Simulation summary

When the (112̄0) surface plane of ordered Cd₀.₅Hg₀.₅Te in P3m1 (d_slab = 7.0 Å) is calculated with PW91 (remark: doubtful: it includes the strain energy of another functional's geometry), the surface energy σ is 0.1 J/m².
We ran DFT (r2SCAN) on a neutral Cl vacancy in Rb2SbCl6 in Fm-3m (36-atom cell) and found that its DOS within ~0.4 eV of EF is 0.194 states/eV per atom.
We ran SevenNet-l3i5+D3(BJ) (machine-learned potential) on O₂SnZn in Cm and found that its maximum zone-centre phonon frequency ω_max of the modelled cell is 528.7 cm-1.
We ran DFT (PBE) on the (100) surface plane of MgSeTe₄Zn₄ in Imm2 (d_slab = 6.5 Å) and found that its ionization potential (IP) is 5.3 eV.
When Al₆CoRu₃ in P3m1 is calculated with DFT (PBEsol), the DOS within ~0.4 eV of EF is 0.560 states/eV per atom.
We ran DFT (PBE) on the (111) surface of L12 PtAu3 in Pm-3m (9.3 Å film) and found that its E_vac − EF is 5.3 eV.
We ran DFT (PBEsol) on the (112̄0) surface plane of ordered Ga₀.₆Al₀.₄Sb in R3m (d_slab = 6.5 Å) and found that its mean nearest-neighbour (NN) spacing is 2.653 Å, its distance between the top and bottom atomic planes of the slab is 4.899 Å and its smallest interatomic separation is 2.636 Å.
We ran PBEsol+D3(BJ) on the (100) surface plane of As₂Ga₃P in Pmn2₁ (d_slab = 5.9 Å) and found that its theoretical smallest direct gap is 0.784 eV.
When the (111) surface plane of IrSn₂ in Fm3̄m (d_slab = 11.0 Å) is calculated with DFT (PBEsol), the DOS within ~0.2 eV of EF is 0.645 states/eV per atom.
We ran SevenNet-0 (machine-learned potential) on BiSbSn2O7 in Imma and found that its formation energy from the elements is -1.5 eV atom⁻¹.
We ran DFT (LDA) on a (001) film of Sn (about 9 Å thick, with As for the outermost Sn) and found that its E_vac − EF is 4.4 eV.
When AgSe₂Te in I4/mmm is calculated with DFT (LDA) (remark: doubtful), the DOS within ~0.4 eV of EF is 0.489 states/eV per atom.
We ran DFT (PBE) on a thin film exposing the (110) face of Sb₂SnZn (approximately 9 Å thick, with As on the outermost Sb sites) and found that its theoretical bandgap energy is 0.2 eV.
When a thin film exposing the (010) face of Al₂GaN₃ (t_film ≈ 14 Å, surface ∥ parent {110}_cubic) is calculated with DFT (PBEsol), the theoretical smallest direct gap is 2.530 eV.
When Fe incorporated on the Ni sublattice (FeNi) in Co₃NiSi₈ in I4/mmm (1 of 4 replaced) is calculated with DFT (PBE), the lattice constant a is 5.370 Å, the lattice constant c is 10.73 Å, the doped-site bond distance d_avg, averaged over the 8 nearest neighbours is 2.315 Å and the change in cell volume per atom is -0.069 %.
When a free-standing 2D crystal of ordered In₀.₅Ga₀.₅Se in R3m (layer number N = 1) is calculated with PBE+D3(BJ) (remark: doubtful), the E_vac − E_CBM is 4.4 eV.
When Cl substituting for Se (site 1 of 3) in Bi2TeSe in P3m1 (1 in 9) is calculated with PBE+D3(BJ) (remark: doubtful), the ΔE_sub is -0.1 eV.
When a free-standing 2D crystal of SSe₂SnTeZr is calculated with SevenNet-0 (machine-learned potential), the mean in-plane stiffness (2D Young's modulus) is 26.78 N/m.
We ran DFT (LDA) on the (010) surface plane of CoSiV in Pnma (d_slab = 7.1 Å) and found that its DOS within ~0.2 eV of EF is 1.360 states/eV per atom.
When the (001) surface of ZnSn2O5 in Cmcm (10.4 Å film) is calculated with PBE+D3, the theoretical bandgap energy is 0.6 eV.
We ran WC on the (001) surface plane of B1 OZn (d_slab = 10.7 Å) and found that its theoretical smallest direct gap is 2.230 eV. Measurements on bulk OZn (wurtzite, P63mc) find a band gap of 3.35 eV (300 K, direct).
We ran PW91 on LuF3 in P-3m1 and found that its theoretical bandgap energy is 7.0 eV.
We ran rev-vdW-DF2 on the (001) surface plane of Co in Fm3̄m (d_slab = 15.6 Å) and found that its net spin moment is 1.6 μ_B/atom.
When a free-standing 2D crystal of AsO₄P in Pnma (layer number N = 1) is calculated with PBE+D3(BJ), the formation energy from the elements is -1.6 eV atom⁻¹.
We ran DFT (PBEsol) on the (112̄0) surface plane of BeS₂Zn in R3m (d_slab = 7.2 Å) and found that its E_vac − E_CBM is 3.3 eV.
We ran LDA+U on the (100) surface plane of FeSTe in Pmn2₁ (d_slab = 3.6 Å) (remark: doubtful) and found that its ionization potential (IP) is 5.3 eV.
We ran DFT (PBE) on the (110) surface plane of B2 HfRu in Pm3̄m (d_slab = 6.8 Å) (remark: doubtful: it includes the strain energy of another functional's geometry) and found that its surface energy σ is 2.4 J/m².
We ran DFT (PBEsol) on P incorporated on the N sublattice (PN) (site 2 of 2) in CN₂NbTi₂ in Imm2 (dopant: P, 25%) and found that its DOS within ~0.4 eV of EF is 0.381 states/eV per atom.
We ran DFT (PBE) on the neutral C vacancy (VC) (next to 3 Si and 1 Ta) in C₂SiTa in R3m (supercell of 28 atoms) (remark: doubtful: the average over energy may be far from the value at the Fermi level itself, and can even change the other way) and found that its DOS within ~0.4 eV of EF is 0.358 states/eV per atom.
When the (112̄0) surface plane of ordered Mg₀.₅Cd₀.₅S in R3̄m (d_slab = 3.8 Å) is calculated with DFT (r2SCAN), the mean nearest-neighbour (NN) spacing is 2.414 Å, the distance between the top and bottom atomic planes of the slab is 2.168 Å and the smallest interatomic separation is 2.389 Å.
We ran SevenNet-l3i5 (machine-learned potential) on ordered Sc₀.₅In₀.₅N in P2/m and found that its formation energy from the elements is -0.8 eV atom⁻¹.
We ran DFT (r2SCAN) on the (001) surface plane of RhRu₂ in C2/m (d_slab = 12.3 Å) and found that its mean nearest-neighbour (NN) spacing is 2.613 Å, its distance between the top and bottom atomic planes of the slab is 10.51 Å and its smallest interatomic separation is 2.574 Å.